Simulation summary

Sr2Mn2O5 (Pbam) | r2SCAN+U | calculated density: 5.35 g/cc | energy above the convex hull of competing phases: -20 meV atom⁻¹
Ti2CAs (P63/mmc) | r2SCAN+DMFT at 600 K with a fixed double counting, paramagnetic | DMFT-calculated electronic gap of the paramagnet: 0.0 eV | ratio of the DMFT effective mass to the band mass: 1.11 | γ_DMFT per f.u.: 6.8 mJ/(mol K²) | largest instantaneous local magnetic moment along one axis from DMFT: 1.54 μB | largest long-time local moment (z component, paramagnetic DMFT): 0.10 μB